Calculated properties

Within r2SCAN+U, Na₃Mn₄F₁₂ (Im3̄, no. 204) is found to have a mean Bader charge (Na) of 0.91 e, a mean Bader charge (Mn) of 1.77 e and a mean Bader charge (F) of -0.82 e.
Within r2SCAN+rVV10, C₁₅H₈F₃NO₂ (Cc, no. 9) is found to have a nearest neighbours (C–H) of 1.08 Å, a nearest neighbours (C–O) of 1.21 Å, a nearest neighbours (C–F) of 1.35 Å, a nearest neighbours (C–C) of 1.38 Å and a nearest neighbours (C–N) of 1.40 Å.
Within r2SCAN meta-GGA, Hf2TiNi2 (P4/mbm) is found to have an energy of formation of -0.33 eV/atom.
thallium indium disulfide-III (P6₃/mmc, no. 194) was studied in r2SCAN meta-GGA, where its electrons per atom (filled shells, S 3p) equals 4.7 and its band centre from the valence band top (filled shells, S 3p) equals -2.54 eV.
Within r2SCAN meta-GGA, ThPd₂Ge₂ (I4/mmm, no. 139) is found to have a plasma frequency of 5.06 eV, a rms Fermi velocity of 6.69 ×10⁵ m/s, a resistivity times mean free path of 13.0 ×10⁻¹⁶ Ω m², a lowest plasma frequency of 4.37 eV, a highest plasma frequency of 6.22 eV and a resistivity times mean free path along best axis of 9.04 ×10⁻¹⁶ Ω m².
Within r2SCAN meta-GGA, V₂Mn₄Ga₃ (P3̄m1, no. 164) is found to have a plasma frequency of 1.83 eV, a rms Fermi velocity of 2.01 ×10⁵ m/s, a resistivity times mean free path of 32.5 ×10⁻¹⁶ Ω m², a lowest plasma frequency of 1.03 eV, a highest plasma frequency of 2.13 eV and a resistivity times mean free path along best axis of 24.8 ×10⁻¹⁶ Ω m².
Sc₂Sb (I4/mmm, no. 139) was studied in r2SCAN meta-GGA, where its site moments (Sb) equals -0.03 μB.
perovskite YTiO₃ was studied in r2SCAN+U, where its mean electron mass equals 3.10 m_e.
Within r2SCAN+rVV10, TiAt2Br (Amm2) is found to have a quadrupole coupling size (Br) of 83.5 MHz and a highest NQR line (Br) of 45.8 MHz.
TbOsGa₃ (Pm3̄m, no. 221) was studied in r2SCAN meta-GGA, where its states at the Fermi level per eV per atom of its element (Tb 5d) equals 0.29, its states at the Fermi level per eV per atom of its element (Os 5d) equals 0.85, its states at the Fermi level per eV per atom of its element (Ga 4s) equals 0.059 and its states at the Fermi level per eV per atom of its element (Ga 4p) equals 0.19.
ErBiO₄ (C2/c, no. 15) was studied in r2SCAN shifted to the HSE06 gap, where its refractive index at 589 nm (along b) equals 2.37, its refractive index at 589 nm (nearly perpendicular to the bc plane) equals 2.41 and its refractive index at 589 nm (at 6° from c) equals 2.50.
TaRh₅In₄ (P4/mmm, no. 123) was studied in r2SCAN meta-GGA, where its shear modulus equals 59.6 GPa, its Young's modulus equals 160 GPa, its Poisson ratio equals 0.34, its density equals 11.7 g/cm³, its hydrostatic bulk modulus equals 166 GPa and its universal anisotropy index equals 1.0.
La₆In₂Al (P6̄2m, no. 189) was studied in r2SCAN meta-GGA, where its nearest neighbours (La–Al) equals 3.23 Å and its nearest neighbours (La–In) equals 3.27 Å.
CsEuInTe₃ (Cmcm, no. 63) was studied in HSE06 hybrid DFT, where its calculated least direct gap equals 0.93 eV.
C₁₈H₁₈N₄O₆ (P1, no. 1) was studied in r2SCAN + SOC, where its valence spin splitting equals 0.00 meV and its conduction spin splitting equals 0.00 meV.
Within r2SCAN meta-GGA, ordered Sr₀.₅Ca₁.₅Ga (Pmc2₁, no. 26) is found to have a permittivity at 633 nm (ε1) of -3.1 and a permittivity at 633 nm (ε2) of 17.
Within r2SCAN meta-GGA, La₂Ni₆B (R3̄m, no. 166) is found to have a colour CIELAB (L*) of 78, a colour CIELAB (a*) of 2, a colour CIELAB (b*) of 1 and a colour CIELAB (C*) of 2.
CaFeRuB₂ (I4̄m2, no. 119) was studied in r2SCAN meta-GGA, where its log moment slope with log volume equals 0.02 and its hydrostatic bulk modulus equals 82.0 GPa.
Within r2SCAN meta-GGA, Sc2PtAu (P4/mmm) is found to have a permittivity at 633 nm (ε1) of -4.7 and a permittivity at 633 nm (ε2) of 5.3.
DyRu3B2 (P6/mmm) was studied in r2SCAN meta-GGA, where its colour CIELAB (L*) equals 74, its colour CIELAB (a*) equals 10, its colour CIELAB (b*) equals 3 and its colour CIELAB (C*) equals 10.
Fe₂IrSi (Immm, no. 71) was studied in r2SCAN meta-GGA, where its net moment equals 1.38 μB/atom.
Pb₄Po₃I₂ (C2/m, no. 12) was studied in r2SCAN+rVV10, where its mean Bader basin volume (Pb) equals 28.9 Å³, its mean Bader basin volume (Po) equals 45.1 Å³ and its mean Bader basin volume (I) equals 49.3 Å³.
PtZn₂Ga (P6₃/mmc, no. 194) was studied in r2SCAN meta-GGA, where its elastic constant (C11) equals 221 GPa, its elastic constant (C12) equals 134 GPa, its elastic constant (C13) equals 75.4 GPa, its elastic constant (C33) equals 208 GPa and its elastic constant (C44) equals 40.1 GPa.
rubidium aluminate (RbAlO₂) (Fd3̄m, no. 227) was studied in r2SCAN meta-GGA, where its bulk over shear modulus equals 2.15, its longitudinal sound speed equals 6.63 km/s, its transverse sound speed equals 3.55 km/s, its mean sound speed equals 3.97 km/s, its Debye temperature equals 467 K and its minimum lattice thermal conductivity equals 1.2 W/(m K).